ScCu3In2O6 (C2/m) by SevenNet-0 (machine-learned potential) → mean atomic volume 13.9 Å³/atom